Simulation summary

Sc$_{2}$RhGa in P4/mmm, (001) face by r²SCAN -> specific surface energy 1.53 J m⁻²
Zr$_{2}$PS in R3m, (0001) face by r²SCAN -> specific surface energy 1.10 J m⁻²
BaAuZn$_{2}$Ge in I4mm, (001) face by r²SCAN -> specific surface energy 0.85 J m⁻²
SrRhBi in P2$_{1}$/c, (10$\bar{1}$) face by r²SCAN -> specific surface energy 0.56 J m⁻²
NaCl-type scandium monosulfide, (100) face by r²SCAN -> specific surface energy 0.59 J m⁻²
Fe$_{5}$Co$_{4}$Ge in C2/m, (310) face by r²SCAN -> specific surface energy 2.46 J m⁻²
FeSi$_{3}$ in P2$_{1}$/m, (001) face, treated as non-magnetic by r²SCAN -> specific surface energy 1.40 J m⁻²
HfZr$_{2}$ in P6/mmm, (10$\bar{1}$2) face by r²SCAN -> specific surface energy 2.08 J m⁻²
BiGaTeO$_{6}$ in P$\bar{3}$1c, (0001) face by r²SCAN -> specific surface energy 0.77 J m⁻²
LaMg$_{8}$Al$_{4}$ in I4/mmm, (111) face by r²SCAN -> specific surface energy 0.83 J m⁻²
Cd$_{6}$SnO$_{8}$ in Fm$\bar{3}$m, (110) face by r²SCAN -> specific surface energy 1.44 J m⁻²
Hf$_{3}$PtN in Pnma, (100) face by r²SCAN -> specific surface energy 2.18 J m⁻²
Mg$_{4}$CdSe$_{5}$ in I$\bar{4}$, (121) face by r²SCAN+rVV10 (remark: may be polar) -> specific surface energy 0.79 J m⁻²
ZnInAsSe in R3m, (10$\bar{1}$4) face by r²SCAN+rVV10 -> specific surface energy 0.75 J m⁻²
Al$_{2}$SbP in I$\bar{4}$2d, (110) face by r²SCAN+rVV10 -> specific surface energy 0.91 J m⁻²
MgGaF5 in P-1, (010) surface by r²SCAN (remark: perhaps lowered by a distortion) -> specific surface energy 0.55 J m⁻²